First-principles data

Crystal & Case & Functional & Remark & Hf 4f7/2 core ionization energy (relative to the vacuum level of the surface with no adsorbate, calibrated using one experimental peak) [eV] \\
\hline
surface-hydroxylated m-HfO$_2$(-111) (2.3 OH_t and 2.3 OH_br per nm²) & surface Hf atom (bonded to 6 O, and to F of the adsorbate; 1.7 Å below the adsorbate-free surface's top heavy atom; one of 2 alike) beside reacted ClF3 (split into ClF2 (on Hf) and F (on Hf)), adsorbate coverage of 0.76 per nm² & HSE06 ΔSCF on r2SCAN+rVV10 geometries & its lab check passed, but had no case like this; its calibration, in a metal, may not carry over; other products may be lower; less sure for a transition metal in a compound & 21.49 \\
α-cristobalite SiO$_2$(101) surface with 4.9 single silanol groups per nm² & Hf atom (bonded to 4 O, and to O of the surface) of intact adsorbed Hf(OiPr)4, adsorbate coverage of 0.61 per nm² & PBEsol ΔSCF on r2SCAN+rVV10 geometries & its lab check passed, but had no case like this; its calibration, in a metal, may not carry over; at best metastable, as a reacted form is lower; less sure for a transition metal in a compound & 20.98 \\